r2SCAN+U gives Ba2NiTaO6 (Fm-3m) an electric field gradient Vzz at Ba of 0.00 ×10²¹ V/m², an electric field gradient Vzz at Ni of 0.00 ×10²¹ V/m², an electric field gradient Vzz at Ta of 0.00 ×10²¹ V/m², an electric field gradient Vzz at O of 7.63 ×10²¹ V/m², a ηQ(O) of 0.00 and an O NQCC (absolute value) of 4.72 MHz.
DFT (r2SCAN) gives La2AuSn2 (C2/m) (remark: metallic, and in good metals electrons carry most of the heat) a K/G of 1.92, a longitudinal sound velocity of 3.73 km s⁻¹, a transverse elastic wave velocity vt of 2.07 km s⁻¹, a mean sound velocity vm of 2.31 km s⁻¹, a Debye characteristic temperature of 225 K and a κL,min of 0.47 W/mK.
DFT (r2SCAN) gives Y3Mg7 (C2/m) an unscreened free-electron (Drude) plasma energy of 3.07 eV, a minimum unscreened ħω_p over polarizations of 2.52 eV, a lowest plasmon energy ħω_pl of 11.32 eV, a −ε1/ε2 at 633 nm of 0.32, a solar absorptance αs (opaque) of 37 % and a T_vis of a 10 nm film of 27 %.
DFT (r2SCAN) gives Y2MnPt7P3 (I-4m2) a 4d-projected local density of states at the Fermi level per eV per yttrium atom of 0.37, a 3d-projected local density of states at the Fermi level per eV per manganese atom of 0.072, a 5d-projected local density of states at the Fermi level per eV per platinum atom of 0.35 and a 3p-projected local density of states at the Fermi level per eV per phosphorus atom of 0.25.
r2SCAN+U gives SrFeSi4O10 (P4/ncc) a local magnetic moment on Fe of 3.45 Bohr magnetons.
r2SCAN shifted to the HSE06 gap gives RbCrO3Cl (P21/c) a refractive index in the long-wavelength limit of 1.83, a high-frequency dielectric constant ε∞ of 3.34, an index of refraction at 589 nm of 1.88, a long-wavelength birefringence of 0.065, a birefringence at 589 nm of 0.071 and a νd of 21.
DFT (r2SCAN) gives Ba5In (P4/mmm) a number of electrons outside the atoms per formula unit of 0.10.
DFT (r2SCAN) gives Mg2Pt3In (P-3m1) a calculated band gap including spin-orbit coupling of 0.00 eV.
DFT (r2SCAN) gives Co3Zn5 (Cmmm) a volume-normalised absorption cross-section of a small spherical particle in water over 400–700 nm of 16 μm²/μm³ and a volume-normalised absorption cross-section of a small spherical particle in water over 700–1350 nm of 7.9 μm²/μm³.
r2SCAN+U gives Ba2Mn(BO3)2 (C2/m) an electron band mass of 1.10 m_0.
r2SCAN+U predicts that AgZnNi2F8 (C2/m) has an E_above_hull of 36 meV/atom and a density of 5.06 g/cm^3.
r2SCAN+U+rVV10 shifted to the HSE06 gap gives HgFe2Cl8 (C2/m) a refractive index in the long-wavelength limit of 1.92, a high-frequency dielectric constant ε∞ of 3.67, an index of refraction at 589 nm of 2.01, a long-wavelength birefringence of 0.146, a birefringence at 589 nm of 0.189 and a νd of 12.